How well do first-principles methods describe Tl5Te2I (I4/mcm)?

Formation energy
- calculated, r2SCAN: -0.48 eV/atom
- calculated, r2SCAN+rVV10: -0.456 eV/atom
- measured: -301.1 kJ/mol, or -0.3901 eV/atom (formation enthalpy, 298 K, EMF)